DFT results

Crystal  Symmetry  Case  Theory  Remark  Result
K3ScCl6  No. 148  substitutional Pb on the Sc site (PbSc), 1 in 4  DFT (r2SCAN)  -  net spin moment of the cell 1 μB; largest spin moment on one atom 0.222 μB
Ca2VO3  Immm  Cl substituting for O (site 1 of 2), 1 in 24  DFT (r2SCAN)  -  net spin moment of the cell 1 μB; largest spin moment on one atom 2.718 μB
Y3InO6  No. 148  substitutional Hg on the In site (HgIn) (site 2 of 2), 1 in 4  DFT (r2SCAN)  -  net spin moment of the cell 1 μB; largest spin moment on one atom 0.179 μB
NbMoS3Se  No. 8  substitutional Bi on the Se site (BiSe) (next to 3 Mo), 1 in 6  r2SCAN+D3(BJ)  doubtful: two programs disagree under rVV10  net spin moment of the cell 2.413 μB
bismuth orthogermanate (Bi4Ge3O12)  No. 220  substitutional Ru on the Bi site (RuBi), 1 in 8  rev-vdW-DF2  -  net spin moment of the cell 0.999 μB; largest spin moment on one atom 0.804 μB
rubidium hexafluorohafnate(IV) (Rb2HfF6)  No. 164  substitutional Ca on the Rb site (CaRb), 1 in 6  DFT (r2SCAN)  -  net spin moment of the cell 1 μB; largest spin moment on one atom 0.091 μB
Ba2ScAsO6  No. 225  substitutional Sn on the As site (SnAs), 1 in 4  r2SCAN+rVV10  doubtful  net spin moment of the cell 0.327 μB; largest spin moment on one atom 0.030 μB
AlN  Fm-3m  Fe substituting for Al, 1 in 16  DFT-PBEsol  -  net spin moment of the cell 1 μB; largest spin moment on one atom 0.842 μB
LiBeAs  No. 186  neutral As vacancy (VAs), 72-atom cell  SCAN  -  net spin moment of the cell 1 μB; largest spin moment on one atom 0.193 μB
zinc blende beryllium telluride  -  substitutional Si on the Te site (SiTe), 1 in 27  SOGGA11-X  doubtful  net spin moment of the cell 2 μB
potassium trichlorocadmate (KCdCl3)  No. 74  substitutional O on the Cl site (OCl) (4-fold site), 1 in 18  DFT-PBEsol  -  net spin moment of the cell 1 μB; largest spin moment on one atom 0.795 μB
Sb4O5Br2  No. 14  neutral Sb vacancy (VSb) (3-fold site), 44-atom cell  DFT (r2SCAN)  -  net spin moment of the cell 1 μB; largest spin moment on one atom 0.174 μB
CsKZnSn  No. 38  neutral Cs vacancy (VCs), 32-atom cell  DFT (LDA)  doubtful  net spin moment of the cell 0.000 μB; largest spin moment on one atom 0.000 μB
La3Mn2Sb3O14  No. 166  substitutional Ge on the Sb site (GeSb), 1 in 6  DFT-PBEsol  -  net spin moment of the cell 18.96 μB; largest spin moment on one atom 4.084 μB
Ba2LaRuO6  No. 2  substitutional Ge on the O site (GeO) (site 2 of 3), 1 in 18  DFT (r2SCAN)  not the ground state; doubtful: two programs disagree under PBEsol  net spin moment of the cell 7 μB
ordered Ga0.75Al0.25P0.75Sb0.25  No. 156  substitutional Zn on the Al site (ZnAl) (next to 3 P and 1 Sb), 1 in 6  optPBE-vdW  doubtful  net spin moment of the cell 0.244 μB; largest spin moment on one atom 0.028 μB